Calculated properties

| crystal | symmetry | system | functional | result |
|---|---|---|---|---|
| Ag1 C1 N1 S1 | P21/m | - | rVV10 | highest zone-centre vibration of the computed cell 2032 cm⁻¹ |
| Al1 Hf4 Pb1 | I422 | - | LDA | lowest optical phonon at the zone centre (negative if imaginary) 35.67 cm⁻¹ |
| Cu2 O3 Sr1 | Pmmn | -1.5% uniaxial strain along [001] | MACE-MPA-0 (machine-learned potential) | lowest optical phonon at the zone centre (negative if imaginary) 24.65 cm⁻¹ |
| Au1 N1 Ti3 | Pm-3m | +1% biaxial strain in the (001) plane | PBEsol | volume 14 Å³ per atom |
| Cl1 N1 Th1 | R-3m | - | SevenNet-0 (machine-learned potential) | volume 24 Å³ per atom |
| Cs2 H6 In1 Na1 | Fm-3m | - | HSE06 | computed band gap 2.2 eV |
| Al5 As2 N1 P1 Sb1 | Cm | - | r2SCAN | formation energy -0.6 eV per atom |
| Cu2 In2 Pd2 Ti1 Zr1 | P-4m2 | - | AM05 | volume 16 Å³ per atom |
| Cu4 K2 Li1 Na1 Se4 | C2/m | - | r2SCAN | formation energy -0.8 eV per atom |
| Fr1 H1 Pt1 | Cmcm | - | PET-MAD-S 1.6 (machine-learned potential) | volume 27 Å³ per atom |
| Nb4Ta3Mo2 | P-3m1 | on the lattice of Nb4W3Mo2 | LDA | density of states within about 0.2 eV of the Fermi level 1.008 states/eV per atom |
| ordered W0.25Mo0.75 | Immm | - | PET-MAD-S 1.6 (machine-learned potential) | lowest optical phonon at the zone centre (negative if imaginary) 110.5 cm⁻¹ |